{"formula": "In-Zn-O in the amorphous phase (In:Zn at. ratio 1:1)", "case": "Zn atom (neighbours O at 1.90, 2.01, 2.02 and 2.05 Å; nearest metal In at 2.97 Å; 4.91 Å from the defect) at an O vacancy (charge +1; the missing O was bonded to 1 In and 3 Zn; nearest metals In at 1.7 Å, Zn at 2.2 Å, Zn at 2.4 Å, Zn at 2.9 Å and Zn at 3.3 Å)", "xc": "LAK on r2SCAN geometries", "remark": "not checked against measurements; a learned potential made the glass; it may ionize in a larger cell; the isotropic part lacks core polarization; this form is never the stable one in HSE06", "isotropic ⁶⁷Zn hyperfine coupling [MHz]": 9.2, "principal ⁶⁷Zn hyperfine value (smallest in size) [MHz]": 8.3, "principal ⁶⁷Zn hyperfine value (middle in size) [MHz]": 8.7, "principal ⁶⁷Zn hyperfine value (largest in size) [MHz]": 10.6}
{"formula": "interstitial O in amorphous InGaZnO4 of low density (5.24 g/cm³)", "case": "at a site where it rests at charge 0 as a peroxide ion, with O bonded to Ga at 1.94 Å, Ga at 1.97 Å, and O bonded to Zn at 1.97 Å, In at 2.34 Å", "xc": "HISS", "remark": "a learned potential made the glass; not checked against measurements, and a related check on crystals missed; a single hole may be bound too weakly; one site in one model; includes a lasting rearrangement of the glass", "effective correlation energy U [eV]": -0.12}
{"formula": "zinc blende GaSb", "case": "Sn atom occupying a Ga lattice site (Sn_Ga), charge state +1, free-carrier scattering neglected, defect concentration 1 × 10²⁰ cm⁻³", "xc": "HSE06 (partly with r2SCAN force constants) + T-matrix and Boltzmann transport", "remark": "the same calculation in r2SCAN missed its lab check on dopants that give free carriers; the defect's scattering is probably a little low", "mean phonon-defect scattering rate (0.5 THz) [ns⁻¹]": 0.013, "mean phonon-defect scattering rate (1 THz) [ns⁻¹]": 0.36, "mean phonon-defect scattering rate (1.5 THz) [ns⁻¹]": 9.8, "mean phonon-defect scattering rate (2 THz) [ns⁻¹]": 21, "mean phonon-defect scattering rate (3 THz) [ns⁻¹]": 2.1}
{"formula": "missing O atom with 2 H atoms added, near the boundary of amorphous Al₂O₃ on amorphous InGa₃Zn₂O₈", "case": "distance from interface 1 into the amorphous Al₂O₃: 0.7 Å", "xc": "HISS", "remark": "one site in one model; a lower structure may be missing; includes a wider rearrangement of the stack; not checked against measurements", "binding energy (positive if bound) relative to 2 free H atoms (charge +2 before and after) [eV]": 4.31}
{"formula": "In₄Pd₂Y₅", "sg": "Pbam", "case": "geometry optimized at the r²SCAN level, axis convention c < a < b", "xc": "r2SCAN + Boltzmann transport with a constant relaxation time", "remark": "this method missed its lab check on Hall coefficients for a constant mean free path; a component's sign depends on the scattering that is assumed; so anisotropic that a polycrystal's value can lie far from the mean", "ordinary weak-field Hall coefficient at 295 K (negative if electron-like) (field along a) [×10⁻¹⁰ m³/C]": -3.99, "ordinary weak-field Hall coefficient at 295 K (negative if electron-like) (field along b) [×10⁻¹⁰ m³/C]": 1.93, "ordinary weak-field Hall coefficient at 295 K (negative if electron-like) (field along c) [×10⁻¹⁰ m³/C]": 2.01, "ordinary weak-field Hall coefficient at 295 K (negative if electron-like) (averaged over directions) [×10⁻¹⁰ m³/C]": -0.016}
{"formula": "MgO", "sg": "Fm3̄m", "case": "Ag atom occupying a Mg lattice site (Ag_Mg), minimum-energy configuration at every charge state", "xc": "DD-r2SCAN", "remark": "the supercell may bias an open shell's anisotropy; not checked against measurements", "slope of the formation energy with tensile biaxial strain in the (001) plane (charge +1, Fermi level at the valence band top) [meV/%]": -84, "slope of the formation energy with tensile strain under uniaxial stress along [110] (charge +1, Fermi level at the valence band top) [meV/%]": -39}
{"formula": "aqueous conversion of [TiF2(H2O)4]²⁺ (octahedral, singlet) to [TiF2(H2O)5]²⁺ (pentagonal bipyramidal, singlet)", "case": "reaction balanced with liquid water", "xc": "ωB97M-V/SMD//B3LYP-D4 with no outer waters", "remark": "not checked against measurements", "standard Gibbs energy change at 25 °C [kJ/mol]": 24.7}
{"formula": "Si2ON2", "sg": "Cmc21", "case": "Ta on Si's site", "xc": "DD-RSH-CAM", "remark": "this charge state isn't settled", "distance from the Ta atom to its nearest neighbour, O (charge +1) [Å]": 1.83, "displacement of the Ta atom from the lattice site (charge +1) [Å]": 0.12, "distance from the Ta atom to its nearest neighbour, O (charge 0) [Å]": 1.86, "displacement of the Ta atom from the lattice site (charge 0) [Å]": 0.22, "distance from the Ta atom to its nearest neighbour, O (charge -1) [Å]": 1.90, "displacement of the Ta atom from the lattice site (charge -1) [Å]": 0.30}
{"formula": "amorphous SiO2 with 4.1 OH per nm²", "case": "reaction O-[C8H11O2Si]* + Ru(EtCp)2 → O-Ru(EtCp)* + [C8H11O2Si]EtCp (Ru(EtCp)2 = bis(ethylcyclopentadienyl)ruthenium) at a full inhibitor layer of trimethoxy(phenyl)silane (bound by SiPh(OMe)3 + H* → SiC8H11O2* + CH4O; 2.1 per nm²), less one molecule per cell,, 1.45 nm² cell, gas at 10 Pa", "xc": "transition-state theory on ωB97M-V//r2SCAN+rVV10", "remark": "not checked against measurements; a higher saddle may lie on the way; from a constrained structure, not a true saddle; one patch of a glass that a learned potential made; the reference layer relaxed to a lower form; the slab has a lower form; with estimated vibrations", "log10 of the rate constant of the reaction from the adsorbed state in s⁻¹ (250 °C)": -34.8}
{"formula": "clean ruthenium (0001) surface", "case": "reaction Ru(tmm)(CO)3 → C7H5O3Ru* + H* (by C-H scission; Ru(tmm)(CO)3 = tricarbonyl(trimethylenemethane)ruthenium) at a full inhibitor layer of benzaldehyde (bound by benzaldehyde → C7H5O* + ½ H2; 2.5 per nm²), less one molecule per cell,, supercell area of 1.57 nm²", "xc": "optB88-vdW//r2SCAN+rVV10", "remark": "not checked against measurements", "transition-state energy (relative to the separated reactants) [eV]": -0.03, "activation barrier (from the adsorbed state) [eV]": 0.83, "shift of the transition-state energy by the inhibitor (inhibited less uninhibited surface, each at its best site) [eV]": 2.69, "reaction energy (from the separated reactants to the adsorbed products) [eV]": -0.41}
{"formula": "Si nitride Si-N scission by H₃PO₄ (Si(NH₂)₂F-NHSiH₃ cluster, aqueous phase)", "case": "with 6 extra explicit water molecules and 1 M etchant, via an associative route", "xc": "LC-ωPBE-D3(BJ)/SMD//B3LYP-D4", "remark": "this method missed its lab check", "Gibbs energy of the reactant complex relative to the separated reactants (25 °C) [kJ/mol]": -4.7, "Gibbs energy of the first transition state relative to the separated reactants (Si-O forms, 25 °C) [kJ/mol]": -4.1, "Gibbs energy of the first intermediate relative to the separated reactants (adduct, 25 °C) [kJ/mol]": -50.8, "Gibbs energy of the second transition state relative to the separated reactants (H transfer, 25 °C) [kJ/mol]": -44.3, "Gibbs energy of the second intermediate relative to the separated reactants (adduct, 25 °C) [kJ/mol]": -77.3, "Gibbs energy of the third transition state relative to the separated reactants (Si-O forms, 25 °C) [kJ/mol]": -47.5}
{"formula": "tBuNHNH2 adsorbed on bare Cu(111)", "case": "coverage 1.14 per nm², intact", "xc": "vdW-DF2", "remark": "the same calculation in r2SCAN+rVV10 missed its lab check", "adsorption energy (negative if bound) [eV]": -0.74}
{"formula": "adlayer of MoCp on Si-terminated hexagonal MoSi2(10-11)", "case": "A = 1.78 nm²", "xc": "rev-vdW-DF2", "remark": "not checked against measurements", "mean formation energy per adsorbate (0.6 per nm², against Mo(s), CH4(g) and H2(g)) [eV]": 4.26, "mean formation energy per adsorbate (1.1 per nm², against Mo(s), CH4(g) and H2(g)) [eV]": 4.31, "mean formation energy per adsorbate (1.7 per nm², against Mo(s), CH4(g) and H2(g)) [eV]": 4.34}
{"formula": "gas-phase EI fragmentation pathway OsO₂F₂ + e⁻ → OsO₂F + F⁺ + 2e⁻", "xc": "CCSD(T)//ωB97X-D3(BJ)", "remark": "not checked against measurements; some of this molecule's thresholds have a large triples correction", "thermochemical threshold energy at 0 K [eV]": 20.68}
{"formula": "amorphous form of Ga₂O₃", "case": "15 non-hydroxyl O atoms (those within 4 Å of the defect) at interstitial H (charge -1; as a hydroxyl; nearest metals Ga at 2.4 Å, Ga at 2.4 Å, Ga at 2.5 Å, Ga at 2.8 Å and Ga at 3.2 Å)", "xc": "r²SCAN", "remark": "not checked against measurements; a learned potential made the glass; metals trap two of the electrons, and in HSE06 such forms are almost never as stable as charge +1; includes a lasting rearrangement of the glass; without the cell's charged background, about 0.2 eV higher per unit of positive charge", "mean initial-state O 1s binding-energy shift (relative to the same atoms without the defect) [eV]": -0.05}
{"formula": "S⁻ + C channel in DEA to gaseous CS", "xc": "r2SCAN-D4//ωB97X-D3(BJ)", "remark": "not checked against measurements", "thermochemical threshold energy at 0 K [eV]": 5.09}
{"formula": "N₂/Ir(211) adsorption system", "xc": "rev-vdW-DF2", "zero-point energy change on adsorption [eV]": 0.06, "net Bader charge on the adsorbate [e]": -0.21, "work function change on adsorption (one adsorbate per 1.09 nm²) [eV]": 0.05, "highest harmonic wavenumber of the adsorbate [cm-1]": 2126}
{"formula": "amorphous phase of In-Ga-Zn-O with 2:3:1 cation stoichiometry", "case": "Ga atom (with a share of the trapped electrons; neighbours O at 1.84, 1.87 and 2.29 Å; nearest metal Ga at 2.48 Å; 1.45 Å from the defect) at an O vacancy (charge 0; the missing O was bonded to 1 In and 2 Ga; nearest metals Ga at 1.4 Å, Ga at 1.7 Å, In at 2.3 Å, Ga at 3.5 Å and Zn at 3.6 Å)", "xc": "r2SCAN ΔSCF", "remark": "not checked against measurements; a learned potential made the glass", "core-level Ga 2p binding-energy shift (relative to its element's mean in the defect-free film) [eV]": -0.02}
{"formula": "polar orthorhombic (Pca2_1) ZrO₂, Al on 6.25% of cation sites, Si on 3.12% of cation sites, compensating O vacancies on 1.56% of O sites", "case": "fully relaxed, single Zr₂₉Al₂SiO₆₃ SQS", "xc": "r2SCAN+rVV10", "remark": "the polar phase is strongly distorted", "volume per cation site [Å³]": 33.36, "mean polar displacement of the anions from their fluorite sites [Å]": 0.181}
{"formula": "Mo(321): cyclo[C(CHCH₃)CHCHCHCHCH]* → cyclo[C(CHCH₂)CHCHCHCHCH]* + H*", "xc": "harmonic transition-state theory on optB88-vdW//rev-vdW-DF2", "remark": "the same calculation in rev-vdW-DF2 missed its lab check on barriers", "log10 of the forward rate constant in s⁻¹ (200 °C)": 9.4, "log10 of the forward rate constant in s⁻¹ (300 °C)": 10.0, "log10 of the forward rate constant in s⁻¹ (400 °C)": 10.4, "log10 of the backward rate constant in s⁻¹ (300 °C, per site at unit coverages)": 5.7}
{"formula": "amorphous In-Ga-Zn oxide (In:Ga:Zn = 3:1:2)", "case": "O atom (bonded to 1 In, 1 Ga and 1 Zn; 3.42 Å from the defect) at interstitial H (charge +1; as a hydroxyl; nearest metals Zn at 2.2 Å, Ga at 2.5 Å, Ga at 2.8 Å, Zn at 2.8 Å and In at 3.0 Å)", "xc": "r²SCAN", "remark": "not checked against measurements; a learned potential made the glass; without the cell's charged background, about 0.2 eV higher per unit of positive charge; with the core hole its sign may differ", "initial-state O 1s binding-energy shift (relative to its element's mean in the defect-free film) [eV]": 0.20, "initial-state O 1s binding-energy shift (relative to the same atom without the defect) [eV]": 0.49}
{"formula": "anatase-phase TiO₂ with 1 Ti replaced by Dy and 1 O replaced by F in a cell of 8 formula units", "case": "most stable configuration found, fully relaxed cell, Cm symmetry, parent anatase axes a ≤ b", "xc": "GGA-PBEsol", "remark": "not checked against measurements; the anatase cell is probably only metastable; the cell is polar, so this may be a frozen ferroelectric's response; includes local shifts around the defects", "ionic polarization from formal charges [μC/cm²]": 5.2}
{"formula": "Er-substituted, oxygen-deficient TiO₂ (α-PbO₂ type, 2 Ti replaced and 1 O removed per 16 f.u.)", "case": "relaxed to zero stress, lowest-energy configuration sampled, SG P1", "xc": "HSE06 on r2SCAN+rVV10 geometries", "remark": "not checked against measurements; the α-PbO2-type cell is partly reconstructed; the α-PbO2-type cell's phonons weren't tested; 4f levels left out", "theoretical band gap [eV]": 4.19}
{"formula": "an isolated pair of neutral O and Sb atoms", "case": "lowest electronic state found, head-on collision, by centre-of-mass energy", "xc": "scalar-relativistic r2SCAN", "remark": "not checked against measurements", "distance of closest approach (at 1 eV) [Å]": 1.449, "distance of closest approach (at 3 eV) [Å]": 1.405, "distance of closest approach (at 10 eV) [Å]": 1.301, "distance of closest approach (at 30 eV) [Å]": 1.148, "distance of closest approach (at 100 eV) [Å]": 0.917, "distance of closest approach (at 300 eV) [Å]": 0.684}
{"formula": "amorphous phase of In-Ga-Zn-O with 4:1:1 cation stoichiometry", "case": "O atom (bonded to 3 In and 1 Ga; 3.11 Å from the defect) at interstitial H (charge -1; as H on metal; nearest metals In at 1.9 Å, In at 2.2 Å, In at 2.5 Å, In at 2.6 Å and Zn at 3.2 Å)", "xc": "HSE06 on r2SCAN geometries", "remark": "such values missed their lab check; a learned potential made the glass; usually not the lowest form at this charge; includes a lasting rearrangement of the glass", "quadrupole coupling C_Q of ¹⁷O [MHz]": -3.09}
{"formula": "a free-standing (111) film of 5 cation layers cut from polar orthorhombic (Pca21) ZrO2", "case": "polar axis c, with 1 × (O²⁻ added on the positive face and O²⁻ taken off on the negative face) per 46 Å² cell", "xc": "r2SCAN+rVV10", "remark": "the same calculation in HSE06 missed its lab check; the k-mesh can miss a band edge", "ionisation energy (from the bulk band edge, polarization's positive face) [eV]": 6.31, "ionisation energy (from the bulk band edge, polarization's negative face) [eV]": 6.12}
{"formula": "gas-phase conversion of NbF₅ to Nb(NH₂NH)F₄ via protonolysis by N₂H₄ with release of HF", "xc": "ωB97M-V//ωB97X-D3(BJ)", "remark": "this method missed its lab check on transition metals' reaction enthalpies", "reaction enthalpy at 298 K [kJ/mol]": 19.6, "Gibbs energy of reaction at 100 °C and 1 bar [kJ/mol]": 29.0, "Gibbs energy of reaction at 200 °C and 1 bar [kJ/mol]": 31.1, "Gibbs energy of reaction at 300 °C and 1 bar [kJ/mol]": 32.9, "Gibbs energy of reaction at 400 °C and 1 bar [kJ/mol]": 34.6}
{"formula": "Ni2Si", "sg": "Pnma", "case": "(010) surface, axes: 5.0 × 3.7 × 7.0 Å", "xc": "optB88-vdW//rev-vdW-DF2", "remark": "not checked against measurements", "surface energy [J/m²]": 2.04}
{"formula": "Si₃H₈* → SiH₃SiH₂SiH₂* + H* on the Si/Ti-terminated C54-TiSi₂(131) surface (lattice parameters a < b < c)", "xc": "harmonic transition-state theory on optB88-vdW//rev-vdW-DF2", "remark": "the same calculation in rev-vdW-DF2 missed its lab check on barriers; a bond is so stretched that an adsorbate may be little more than its pieces; it probably has a faster way to split", "log10 of the backward rate constant in s⁻¹ (300 °C, per site at unit coverages)": 6.9}
{"formula": "thiophene adsorbed on TiN(111), with a full layer of O in the places of the next N", "case": "associative (non-dissociative) adsorption at 1.08 nm⁻²", "xc": "r2SCAN+rVV10", "remark": "an idealized termination", "shortest nonbonded distance from adsorbate S to surface Ti [Å]": 3.99}
{"formula": "gas-phase ion-pair formation e⁻ + WF5(SMe) → WF5⁻ + SMe⁺ + e⁻", "xc": "B2GP-PLYP-D3(BJ)//ωB97X-D3(BJ)", "remark": "not checked against measurements", "thermochemical threshold energy at 0 K [eV]": 9.35}
{"formula": "interstitial K in amorphous BN with sp²-hybridized bonding", "case": "defect charge +1, energetically preferred site of each cell, arithmetic mean over cells", "xc": "r²SCAN", "remark": "this method missed its lab check; the glass is a bond-switching model; the guest binds to a flaw of the glass in some cells", "distance from K to its nearest atom [Å]": 2.73}